First-principles data

[r²SCAN] Zr8ON2 (space group C2/m): resistivity times mean free path along worst axis = 27.2 ×10⁻¹⁶ Ω m²
[r²SCAN] Mg6Cu16Si7 (space group Fm-3m): interband ε2 (0.5 eV) = 85, interband ε2 (0.75 eV) = 44, interband ε2 (1 eV) = 43, interband ε2 (1.25 eV) = 25, interband ε2 (1.5 eV) = 20, interband ε2 (2 eV) = 30
[r²SCAN] YRh3Si7 (space group R-3c): states at the Fermi level = 0.12 per eV per atom
[r2SCAN+U] Sr2V3O8 (space group C2/m): electrons per atom (filled shells, V 3d) = 2.9, band centre from the valence band top (filled shells, V 3d) = -3.45 eV, electrons per atom (filled shells, O 2p) = 5.0, band centre from the valence band top (filled shells, O 2p) = -3.52 eV